First-principles data

## SF4 adsorbed on hydroxylated α-Al2O3(0001), with 15.3 bridging OH per nm², coverage 0.73 per nm², intact
ωB97M-V//r2SCAN+rVV10 results
remark: not checked against measurements
adsorption energy (negative if bound): -0.67 eV